crystal	symmetry	functional	computed energy band gap [eV]
Ta3Co3GaSn2	Imm2	DFT-r2SCAN	0.0
Ga2Mo3O12	Pbcn	DFT-HSE06	5.4
AgPt2Se4	P2/m	DFT-HSE06	0.7
Hf2Si2Te3S4	P-1	DFT-HSE06	0.6
Ag8InAl6TcF32	P-1	DFT-r2SCAN	0.5
SnGeSi2	I-42d	DFT-r2SCAN	0.7
Cu14Hg3Si7Se24	P1	r²SCANh	0.7
LiCu3ZnSi2S7	Cc	an optimally tuned hybrid with spin-orbit coupling	2.1
Ba4TiBi4	C2/c	r²SCAN+rVV10	0.9
Bi2Hf31Ti11O88	P1	DFT-HSE06	1.9
LiTa3O8	P2_1/c	DD-r²SCANH with spin-orbit coupling	6.0
BaIn2SiSeS5	P3_1	HSE06+D3	3.1